When Cs<sub>3</sub>MgF<sub>5</sub> (space group I4/mcm, #140) is calculated with r²SCAN shifted to the HSE06 gap, the long-wavelength refractive index is 1.48, the high-frequency dielectric constant is 2.20, the n(589 nm) is 1.49, the long-wavelength birefringence is 0.001, the refractive-index anisotropy at 589 nm is 0.001 and the constringence is 82.

When Ba<sub>4</sub>ZrO<sub>6</sub> (space group R-3c, #167) is calculated with r²SCAN shifted to the HSE06 gap, the long-wavelength refractive index is 1.97, the high-frequency dielectric constant is 3.88, the n(589 nm) is 2.01, the long-wavelength birefringence is 0.033, the refractive-index anisotropy at 589 nm is 0.036 and the constringence is 33.